{"formula": "IrAl", "sg": "Pm-3m", "case": "Cl randomly substituted for Ir, 6% of Ir sites, equivalent to 2.8 per 100 total lattice sites", "xc": "DFT-PBEsol", "remark": "many defects may have changed form on relaxing", "typical nearest-neighbor distance d(Cl–Cl) [Å]": 4.77, "typical interatomic distance from chlorine to the closest iridium atom [Å]": 2.49, "typical interatomic distance from chlorine to the closest aluminum atom [Å]": 2.34, "typical nearest-neighbor distance d(Ir–Ir) [Å]": 2.96, "typical interatomic distance from iridium to the closest aluminum atom [Å]": 2.55, "typical nearest-neighbor distance d(Al–Al) [Å]": 2.95}
{"formula": "HfN", "sg": "Fm-3m", "case": "Cl randomly substituted for N, 12% of N sites, equivalent to 5.8 per 100 total lattice sites", "xc": "DFT-PBEsol", "typical nearest-neighbor distance d(Cl–Cl) [Å]": 3.03, "typical interatomic distance from chlorine to the closest nitrogen atom [Å]": 3.11, "typical interatomic distance from chlorine to the closest hafnium atom [Å]": 2.43, "typical nearest-neighbor distance d(N–N) [Å]": 3.14, "typical interatomic distance from nitrogen to the closest hafnium atom [Å]": 2.18, "typical nearest-neighbor distance d(Hf–Hf) [Å]": 3.03}